DD-PBE0 on HSE06 geometries gives C on Si's site next to interstitial H in diamond cubic Si (Fd-3m) (charge 0, spin 1/2, about C3v symmetry) a total net spin on carbon atoms of 0.06 electrons, a total net spin on hydrogen atoms of 0.12 electrons and a total net spin on silicon atoms of 0.82 electrons. HSE06 hybrid DFT predicts that a C vacancy defect in 3C-silicon carbide (F-43m) (3C phase, +1 charge state, spin-1/2 state, near-Cs symmetry) has a total net spin on carbon atoms of 0.29 electrons and a total net spin on silicon atoms of 0.71 electrons. DD-PBE0 on HSE06 geometries predicts that C on Si's site next to a vacancy of Si in zinc-blende SiGe (F-43m) (an ordered alloy, charge +1, spin 1/2, about Cs symmetry) (remark: sensitive to the k-mesh) has a total net spin on carbon atoms of 0.06 electrons, a total net spin on germanium atoms of 0.66 electrons and a total net spin on silicon atoms of 0.29 electrons. HSE06 hybrid DFT gives C incorporated on the Si sublattice paired with a Si vacancy defect in beta-silicon nitride (spin-1 center in the 0 charge state, symmetry close to C1) (remark: the ground state is unsure) a total net spin on carbon atoms of 0.00 electrons, a total net spin on nitrogen atoms of 1.96 electrons and a total net spin on silicon atoms of 0.04 electrons. PBEsol on HSE06 geometries predicts that substitutional Cl in cubic diamond (carbon) (charge +1, spin 1, about C2v symmetry) has a total net spin on carbon atoms of 1.71 electrons and a total net spin on chlorine atoms of 0.29 electrons. r2SCAN on HSE06 geometries gives C incorporated on the O sublattice in wurtzite zinc oxide (P63mc) (spin-1 center in the 0 charge state, symmetry close to C1) a total net spin on carbon atoms of 1.20 electrons, a total net spin on oxygen atoms of 0.39 electrons and a total net spin on zinc atoms of 0.41 electrons. PBEsol on HSE06 geometries predicts that C incorporated on the O sublattice in rutile tin dioxide (P42/mnm) (defect charge -1, electron spin 1/2, point symmetry close to C_2v) has a total net spin on carbon atoms of 0.84 electrons, a total net spin on oxygen atoms of 0.14 electrons and a total net spin on tin atoms of 0.01 electrons. PBEsol on HSE06 geometries predicts that C incorporated on the O sublattice paired with Ga incorporated on the Si sublattice in α-quartz silica (P3221) (charge state 0, total spin 1/2, approximate point group C1) has a total net spin on carbon atoms of 0.71 electrons, a total net spin on gallium atoms of 0.01 electrons, a total net spin on oxygen atoms of 0.23 electrons and a total net spin on silicon atoms of 0.05 electrons. HSE06 hybrid DFT predicts that a C interstitial in monoclinic hafnium oxide (P21/c) (charge state +1, total spin 1/2, approximate point group C1) has a total net spin on carbon atoms of 0.61 electrons, a total net spin on hafnium atoms of 0.10 electrons and a total net spin on oxygen atoms of 0.28 electrons.